Calculated properties

Si(100)-(2×1) with two Cl atoms per dimer, one at each end, surface Si atom (bonded to 3 Si, and to C of the adsorbate; 1.9 Å below the adsorbate-free surface's top heavy atom) beside reacted GaMe3 (split into C2H6ClGa (with Cl from the slab, with no bond to the surface) and CH3 (on Si)), coverage 0.85 per nm² / PBEsol ΔSCF on r2SCAN+rVV10 geometries (remark: its lab check passed, but had no case like this; other products may be lower) / core-level Si 2p3/2 binding energy (from the vacuum level of the adsorbate-free surface, calibrated to one measured line) 105.15 eV / core-level Si 2p3/2 binding-energy shift (relative to the substrate's own line) 0.14 eV